Task: estimate the LAK on r2SCAN+rVV10 geometries result for hexagonal 2H-WS<sub>2</sub> (P63/mmc) with W sites 2% occupied by Ta (3.7×10²⁰ dopants/cm³) (bulk layered host at its undoped r2SCAN+rVV10 lattice constants, regularly spaced neutral dopants, without spin-orbit effects) (remark: not checked against measurements).
Answer: Fermi level depth below the valence band maximum (undoped host, rigid-band approximation, same hole concentration) 0.277 eV and g(E<sub>F</sub>) of the undoped host in the rigid-band model at equal hole concentration 2.1e+21 per eV per cm³

Task: estimate the hybrid DFT (HSE06) result for interstitial hydrogen in amorphous indium gallium zinc oxide (In:Ga:Zn = 2:1:1) (model 5 (171 atoms/cell), Fermi level at E<sub>C</sub>, reservoir ½H<sub>2</sub>) (remark: a learned potential made the glass; the activation energy is too high, to judge by measurements).
Answer: sum of the lowest formation energy and the long-range migration barrier, charge +1 0.23 eV